Simulation summary

| compound | space group | functional | remark | result |
|---|---|---|---|---|
| LaScO3 | R-3c | r2SCAN | has imaginary modes | most imaginary phonon frequency -42 cm-1; highest phonon frequency 697 cm-1 |
| K3V3O8 | P-3m1 | r2SCAN+U | has imaginary modes | most imaginary phonon frequency -19 cm-1; highest phonon frequency 1005 cm-1; highest longitudinal phonon frequency at gamma 1000 cm-1 |
| BaMg2(BO3)2 | P-1 | r2SCAN | has imaginary modes | most imaginary phonon frequency -13 cm-1; highest phonon frequency 1422 cm-1; highest longitudinal phonon frequency at gamma 1421 cm-1 |
| La2PdO2 | I4/mmm | r2SCAN | has imaginary modes | most imaginary phonon frequency -20 cm-1; highest phonon frequency 540 cm-1; highest longitudinal phonon frequency at gamma 540 cm-1 |
| BaNiRuO6 | C2 | r2SCAN+U | has imaginary modes | most imaginary phonon frequency -81 cm-1; highest phonon frequency 732 cm-1; highest longitudinal phonon frequency at gamma 732 cm-1 |
| InF | P4/nmm | r2SCAN+rVV10 | has imaginary modes | most imaginary phonon frequency -59 cm-1 |
| Y2TiSnO7 | Imma | r2SCAN | has imaginary modes | most imaginary phonon frequency -86 cm-1; highest phonon frequency 804 cm-1 |
| VO2 | Pmma | r2SCAN+U | has imaginary modes | most imaginary phonon frequency -95 cm-1; highest phonon frequency 846 cm-1; highest longitudinal phonon frequency at gamma 844 cm-1 |